Tl<sub>3</sub>Sr<sub>2</sub>YO<sub>8</sub> (space group P2<sub>1</sub>/m); r2SCAN; bulk modulus B<sub>0</sub> 116 GPa
aluminium tantalate (AlTaO<sub>4</sub>) (space group P2/c); r2SCAN; bulk modulus B<sub>0</sub> 231 GPa
Cd<sub>6</sub>OS<sub>5</sub> (space group P-4m2); r2SCAN+rVV10; bulk modulus B<sub>0</sub> 69 GPa
PbGa<sub>4</sub>O<sub>8</sub> (space group C2/m); r2SCAN+rVV10; bulk modulus B<sub>0</sub> 150 GPa
CaCdAsF (space group P4/nmm); r2SCAN+rVV10; bulk modulus B<sub>0</sub> 62 GPa
MgZr<sub>3</sub>O (space group Pm-3m); r2SCAN; bulk modulus B<sub>0</sub> 123 GPa
Ti3P (space group Cmcm); PBEsol; bulk modulus B<sub>0</sub> 151 GPa
TaV<sub>2</sub>WB<sub>2</sub> (space group Amm2); r2SCAN; bulk modulus B<sub>0</sub> 276 GPa